DFT results

r²SCAN+rVV10 gives Cs2HfP2 in Ibam a static relative permittivity of 10.9.

DFT (r2SCAN) gives Cu2GaAlS4 in I-4 a static relative permittivity of 8.8.

r²SCAN+rVV10 predicts that Cs2Ga18Se19 in P-6, No. 174 has a static relative permittivity of 7.1.

DFT (r2SCAN) predicts that YCoO3 in Pnma, No. 62 has a static relative permittivity of 17.1.

DFT (r2SCAN) predicts that CsBiO2 in C2/c, No. 15 has a static relative permittivity of 11.7.

DFT (r2SCAN) predicts that Na2PbSCl2 in I4/mmm, No. 139 has a static relative permittivity of 110.4.

r²SCAN+D4 gives YSI in Pmmn, No. 59 a static relative permittivity of 8.7.

r²SCAN+rVV10 predicts that Ca(SCN)Cl in Pnma, No. 62 has a static relative permittivity of 7.7.

r²SCAN+rVV10 gives Hf2TiS6 in P-31m, No. 162 a static relative permittivity of 40.4.

DFT (r2SCAN) gives Na3Sc(BO3)2 in P-1, No. 2 a static relative permittivity of 9.6.

DFT (r2SCAN) predicts that LaB2O4Cl in P-1, No. 2 has a static relative permittivity of 10.1.

r²SCAN+rVV10 predicts that ScTaS4 in P2 has a static relative permittivity of 24.6.

DFT (r2SCAN) gives GaAlW2O8 in Cm, No. 8 a static relative permittivity of 24.8.

r²SCAN+rVV10 predicts that PbAl2I2Br6 in C2/m, No. 12 has a static relative permittivity of 6.8.

DFT (r2SCAN) gives hexagonal elpasolite Cs2NaAlF6 a static relative permittivity of 6.1.

r²SCAN+rVV10 predicts that KZnP in P6_3/mmc, No. 194 has a static relative permittivity of 10.1.